DFT results

We ran r2SCAN meta-GGA on the (110) surface of SrHfPd2 [P4/mmm] (4.8 Å film) and found that its surface energy is 0.91 J m⁻².
When the (100) face of tetragonal UBiTe [P4/nmm, no. 129] (8.7 Å film) is calculated with vdW-DF2 (remark: doubtful: it includes the strain energy of another functional's geometry), the surface energy is 0.42 J m⁻².
When the (010) surface of La3Ir3Ga2 [Cmcm] (11.8 Å film) is calculated with r2SCAN+D3(BJ), the surface energy is 1.15 J m⁻².
When the (001) face of monoclinic AgSbS₂ [P2/c, no. 13] (10.8 Å film) is calculated with PET-OMAD-S (machine-learned potential), the surface energy is 0.22 J m⁻².
We ran r2SCAN meta-GGA on the (010) face of monoclinic FeTa₂O₆ [C2/m, no. 12] (7.5 Å film) and found that its surface energy is 1.01 J m⁻².
We ran MACE-MPA-0 (machine-learned potential) on the (100) face of tetragonal MgPtGa₃ [I4mm, no. 107] (5.7 Å film) and found that its surface energy is 0.75 J m⁻².
We ran PET-OMat-S (machine-learned potential) on the (010) face of monoclinic HgIn₂PbCl₄ [C2/m, no. 12] (4.3 Å film) and found that its surface energy is 0.10 J m⁻².
When the (110) face of orthorhombic CaPtZn₃ [Cmcm, no. 63] (10.3 Å film) is calculated with r2SCAN meta-GGA, the surface energy is 1.02 J m⁻².
We ran DFT-LDA on the (100) face of monoclinic TlSbF₆ [C2/m, no. 12] (15.3 Å film) (remark: doubtful: it includes the strain energy of another functional's geometry) and found that its surface energy is 0.10 J m⁻².
We ran HISS on the (110) face of orthorhombic YAlC [Cmcm, no. 63] (16.2 Å film) (remark: doubtful: it includes the strain energy of another functional's geometry) and found that its surface energy is 2.36 J m⁻².
We ran r2SCAN+D3(BJ)-ATM+SOC on the (010) face of monoclinic AuGaS₂ [Cc, no. 9] (8.4 Å film) (remark: doubtful: it includes the strain energy of another functional's geometry) and found that its surface energy is 0.45 J m⁻².
When the (11-20) face of rhombohedral CuInSn [R-3m, no. 166] (4.5 Å film) is calculated with DFT (PBEsol), the surface energy is 0.72 J m⁻².
We ran SevenNet-0 (machine-learned potential) on the (10-10) face of trigonal La₃Te₂S [P-3m1, no. 164] (11.2 Å film) and found that its surface energy is 0.68 J m⁻².
We ran r2SCAN meta-GGA on the (0001) surface of Hf3ZrIn3 [P63/m] (7.5 Å film) and found that its surface energy is 1.35 J m⁻².
When the (100) face of tetragonal Zr₄NiGa [I422, no. 97] (13.3 Å film) is calculated with MACE-MPA-0 (machine-learned potential), the surface energy is 1.80 J m⁻².
We ran EAM (force field) on the (110) face of tetragonal Fe₃Pd₅ [P4/mmm, no. 123] (9.6 Å film) and found that its surface energy is 1.70 J m⁻².